At the DFT (r2SCAN) level, Ti$_4$Ga$_2$C$_3$ (space group R-3m, #166) shows a volume per atom of 12.8 A^3/atom.

At the DFT (r2SCAN) level, PuAl$_4$ (space group I4/mmm, #139) shows an E$_f$ of -0.27 eV/atom. In the lab, PuAl4 (Imma) shows a formation enthalpy of -34.4 kcal/mol, or -0.298 eV/atom (298 K).

According to DFT (r2SCAN), Na$_3$BaLaO$_4$ (space group P2$_1$/m, #11) has an E$_f$ of -2.28 eV/atom.

At the r2SCAN+D4 level, CuXeI (space group P2$_1$/c, #14) shows a magnetic moment of 0.00 Bohr magnetons per atom.

At the PBEsol level, SiO2: α-quartz with 3 O added, in charge state −2, structure 6f1fa6 shows a total energy change from the initial state of 0.51 eV.

At the RPBE level, Ni$_3$Si(111) (space group Pm-3m, #221) shows a RPBE adsorption energy of C of 2.76 eV, a RPBE adsorption energy of O of 0.22 eV and a RPBE adsorption energy difference E$_{ads}$(C) − E$_{ads}$(O) of 2.54 eV.

According to r2SCAN (on a learned potential's structures, which DFT didn't relax again where its forces were small, with any size correction from that potential's own relaxations), sodalite-type Mg$_4$P$_6$N$_{12}$S (ion: Cu, by: interstitial, directions: 1) has a migration energy of interstitial copper of 1.71 eV.

According to r2SCAN+rVV10, SmAuSb$_2$ (space group P4/nmm, #129) (remark: 4f levels left out) has a computed VBM–CBM gap of 0.00 eV.

At the DFT (r2SCAN) level, Cs$_2$CaCl$_4$ (space group I4/mmm, #139) shows an E$_{ST}$(h⁺) of 1.14 eV and an energy of the self-trapped hole level above the valence band maximum of 3.08 eV.

According to DFT (r2SCAN), Rh$_3$In$_3$Ge$_4$ (space group Im-3m, #229) has a density of 8.60 g/cc, an energy relative to competing phases of -22 meV per atom, an energy of cohesion of 4.31 eV/atom and a DOS at the Fermi level of 0.25 per eV per atom.

At the DFT (PBE) level, L21 Rh$_2$CuSn shows an E$_f$ of -0.33 eV/atom.

According to r2SCAN, the HKMG stack (HfN gate, 2.1 nm HfO$_2$ HK, 0.5 nm SiO$_2$ IL, O plane containing 3 N) has a threshold voltage V$_{th}$ of -0.731 V, a log10 of the gate leakage current density of 0.536 A/cm² and an effective work function φ$_{eff}$ of 3.47 eV.

At the r2SCAN+rVV10 level, SrInGeH (space group P3m1, #156) shows a magnetic moment of 0.00 Bohr magnetons per atom.

According to r2SCAN+rVV10, Cs$_2$AgSbF$_6$ (space group R3m, #160) has a volume per atom of 19.4 A^3/atom.

According to r2SCAN+rVV10, NdInTe$_4$ (space group P4/nbm, #125) has a volume per atom of 33.4 A^3/atom.

At the r2SCAN+rVV10 level, MgI$_2$ (space group P4$_2$/nmc, #137) shows a magnetic moment of 0.00 Bohr magnetons per atom.